Crystal	Symmetry	System	Functional	Work function [eV]
Ni2HfSb	P63/mmc	(11-20) surface, no spin	r2SCAN+rVV10	4.48
(013)-oriented Co$_2$NiGe$_2$ surface	Pmma	NSP calculation	DFT (PBEsol)	4.88